Calculated properties

transition-state theory on r2SCAN+rVV10 (no better than guessing on published processes) gives the initial uptake of tricarbonyl(trimethylenemethane)ruthenium after the inhibitor trimethoxy(propyl)silane (100 Pa; a layer with a one-molecule gap in each cell wherever it stays) on (2×1)-reconstructed Si(100) with each dimer atom capped by a single H compared with amorphous SiO2 bearing 4.1 OH/nm² (precursor pressure at the surface 10 Pa) (remark: this method missed its lab check on sticking probabilities; first steps on ideal surfaces, not a film's selectivity; one patch of a glass that a learned potential made; the reference surface relaxed to a lower form; the slab has a lower form; this approach missed its lab check on selectivity; uptake on H-terminated Si is rough) a log10 uptake rate ratio (H-terminated Si/SiO2) at 150 °C of -10.1.